Task: estimate the HSE06 on r²SCAN+rVV10 geometries result for polar Pca2₁ Hf$_{0.5}$Zr$_{0.5}$O$_2$ containing Mg on 3.12% of cation sites together with compensating O-site vacancies on 1.56% of O sites ((111) film at -1% biaxial strain, one quasi-random Zr16Hf15MgO63 cell, uniform polarization reversal with the polar and spacer layers swapping roles).
Answer: calculated energy band gap (at the transition state) 5.48 eV